Calculated properties

clean (010) surface of β-Ga2O3, surface Ga atom (bonded to 4 O, and to Cl of the adsorbate; 0.3 Å below the adsorbate-free surface's top heavy atom) beside reacted HfCl4 (split into Cl3Hf (on Ga and O) and Cl (on Ga)), coverage 0.73 × 10¹⁴ cm⁻² by HSE06 ΔSCF on r²SCAN+rVV10 geometries (remark: its lab check passed, but had no case like this; the surface is metastable, as it has a lower form; other products may be lower) -> Ga 2p3/2 chemical shift referenced to the substrate's own Ga 2p3/2 line 0.14 eV